At the HSE level, AlN2Sc (P4/nmm) shows a heat of formation of -1.62 eV atom⁻¹.
According to GGA-PBEsol, Co2Sb2TaV (P-4m2) has a heat of formation of -0.22 eV atom⁻¹.
According to GGA-PBEsol, AuCuPt2 (P4mm) has a heat of formation of -0.04 eV atom⁻¹.
At the BEEF-vdW level, Zn5SSe4 (I4/mmm) shows a heat of formation of -0.42 eV atom⁻¹.
According to HSE, Cu4S4SeSi2Te (Cm) has a heat of formation of -0.49 eV atom⁻¹.
According to rMS-RPBEl, AlHf2Pt3 (R-3m) has a heat of formation of -1.04 eV atom⁻¹.
According to GGA-PBEsol, B3CPt8 (P4/mmm) has a heat of formation of 0.17 eV atom⁻¹.
According to SOGGA11, BaRhZn2 (R3m) has a heat of formation of -0.35 eV atom⁻¹.